* wurtz-stannite Cu2ZnSiS4, substitutional Sb impurity at the Cu site (SbCu), 1 out of 8: SG4 (remark: doubtful: it includes the strain energy of another functional's geometry) substitution energy 3.07 eV